InNbO₄(111̄) slab [No. 13] by DFT-r2SCAN → surface energy 0.99 J/m^2